Calculated properties

DFT (r2SCAN) predicts that an In atom (bonded to 5 O; 2.46 Å from the defect) at an O vacancy holding one H (charge -1; as H on metal; the missing O was bonded to 1 In and 2 Ga; nearest metals Ga at 1.6 Å, In at 1.6 Å, Ga at 2.2 Å, In at 3.1 Å and Ga at 3.6 Å) in amorphous InGaZnO4 (cooled at 3 K/ps) (remark: not checked against measurements; a learned potential made the glass; metals trap two of the electrons, and in HSE06 such forms are almost never as stable as charge +1; without the cell's charged background, about 0.2 eV higher per unit of positive charge; with the core hole its sign may differ) has an initial-state contribution to the In 1s binding energy shift from the average over In atoms in the defect-free film of -0.14 eV and an initial-state ΔBE(In 1s) vs. the same atom without the defect of -0.17 eV.